First-principles data

| Compound | System | Method | Remark | Passivation reaction energy (negative if exothermic) exchanging atoms with hcp Mg and α-Ga (Fermi level at mid-gap of GaN) [eV] |
|---|---|---|---|---|
| Ga dangling bond (backed by three N) with Mg in place of the Ga near the interface of Al2SiO5 on GaN(0001) | 0.8 Å from the Al2SiO5/Ga-face GaN(0001) interface (interface 1), on the GaN side | HSE06 | one site in one model; a hybrid's energy for a metal is a doubtful reference; not checked against measurements | -0.75 |